First-principles data

PBE run on CuCdAsBr, two-dimensional crystal, at the lattice parameters of CuZnAsBr (remark: doubtful) finished: WF = 4.79 eV
PBEsol run on niobium(IV) selenide, two-dimensional crystal finished: WF = 5.57 eV
BLYP run on elemental silicon, two-dimensional crystal (remark: doubtful) finished: WF = 4.23 eV
PBE run on TaNbTe₂Se₂, two-dimensional crystal finished: WF = 5.20 eV
HSE06 run on titanium disulphide, two-dimensional crystal, at the lattice parameters of VS₂ (remark: doubtful: this k-mesh is coarse for a metal) finished: WF = 5.62 eV
PBEsol run on ZrSnS₂Se₂, two-dimensional crystal, in-plane ε_xx = ε_yy = -1% finished: WF = 6.07 eV
LDA run on NbSSe, two-dimensional crystal (remark: doubtful) finished: WF = 6.04 eV
revPBE run on SrHfTe₆, two-dimensional crystal (remark: doubtful) finished: WF = 4.90 eV
r²SCAN run on LuNbS₆, two-dimensional crystal, +3% in-plane uniaxial strain perpendicular to the shortest lattice vector finished: WF = 6.09 eV
r²SCAN run on HfNbMoS₆, two-dimensional crystal finished: WF = 5.58 eV
LDA run on HfZrSn2Se8, sheet, +1.5% biaxial strain in its plane finished: WF = 6.11 eV
PBEsol run on NbWS₄, two-dimensional crystal finished: WF = 5.92 eV
r²SCAN run on TaMoS₄, two-dimensional crystal finished: WF = 6.11 eV
PBEsol run on molybdenum(IV) sulfide, two-dimensional crystal finished: WF = 5.75 eV
PBEsol run on VSeTe, sheet, +0.75% uniaxial strain in its plane, at right angles to a shortest lattice vector (remark: doubtful) finished: WF = 5.29 eV
PBE run on WReO₆, two-dimensional crystal, at the lattice parameters of WMoO₆ (remark: doubtful) finished: WF = 5.71 eV